DFT results

rVV10 predicts that a sheet of MoTe2 [P-6m2] (1 layer) has a valence band maximum below the vacuum level of 5.03 eV. As measured, MoTe2 (P63/mmc) has an ionisation energy of 4.9 eV ((0001) face, photoemission). PBEsol gives the (001) face of orthorhombic Ag₂SeO₄ [Fddd] (film 6.3 angstroms in thickness) a valence band maximum below the vacuum level of 6.66 eV. BEEF-vdW predicts that the (010) face of monoclinic Be₂ZnSe₃ [Cc] (film 11.3 angstroms in thickness) has a valence band maximum below the vacuum level of 6.04 eV. r2SCAN predicts that the (110) face of tetragonal InAlBi₂ [I4̄2d] (film 7.0 angstroms in thickness) has a valence band maximum below the vacuum level of 4.51 eV. PBEsol gives the (100) surface of In6P5As [C2] (12.5 Å film) a valence band maximum below the vacuum level of 5.13 eV. PBEsol predicts that the (101̄1) face of trigonal Mg₂PbF₆ [P3̄1m] (film 10.3 angstroms in thickness) has a valence band maximum below the vacuum level of 7.53 eV. PBEsol gives the (0001) face of α-Ga₂O₃ (film 4.5 angstroms in thickness) a valence band maximum below the vacuum level of 6.21 eV. PBEsol predicts that the (101) face of tetragonal Tl₂PtCl₄Br₂ [I4/mmm] (film 11.4 angstroms in thickness) has a valence band maximum below the vacuum level of 6.53 eV.